Compound  Symmetry  Theory  Remark  Result
CaCu  Pm-3m  a learned potential, harmonic, on a structure that the potential relaxed and DFT didn't  -  lowest optical phonon at Γ (negative if imaginary) by a learned potential 165 cm⁻¹; highest phonon at Γ without the LO shift by a learned potential 165 cm⁻¹; lowest phonon among the waves that double the cell (negative if imaginary) by a learned potential 47 cm⁻¹; most imaginary phonon (negative, or 0 if there is none) by a learned potential 0 cm⁻¹; top of the phonon spectrum by a learned potential 214 cm⁻¹; mean phonon frequency by a learned potential 122 cm⁻¹
TaSi  P213  r²SCAN  -  formation energy -0.46 eV per atom
AlLi2Cl5  No. 4  r2SCAN+rVV10  without LO-TO splitting  highest zone-center phonon 527 cm⁻¹
SrICl  Pnma, #62  HSE06, on the structure from r2SCAN+rVV10  -  electronic permittivity in HSE06 3.71
Mg<sub>2</sub>CdCl<sub>6</sub>  P-31m, #162  r2SCAN+rVV10  -  formation energy -1.96 eV per atom
CsRh<sub>2</sub>P<sub>2</sub>  I4/mmm, #139  r2SCAN+rVV10  -  magnetic moment 0.00 μB per atom
LiSbSi<sub>2</sub>O<sub>6</sub>  C2/c, #15  DD-r2SCANH with spin-orbit coupling  -  calculated band gap 6.22 eV
Mg3Ti2B10  P6/mmm  isotropic Eliashberg theory in r2SCAN  -  superconducting temperature by isotropic Eliashberg theory in r2SCAN 1.9 K